Simulation summary

CuMnRhSe4 (Imma) / r2SCAN / average Cu Bader charge 0.47 e / average Mn Bader charge 1.16 e / average Rh Bader charge 0.37 e / average Se Bader charge -0.50 e
Y4ZnAl12 (Im-3m) / r2SCAN / second-order elastic constant C11 130 GPa / second-order elastic constant C12 48.2 GPa / second-order elastic constant C44 51.2 GPa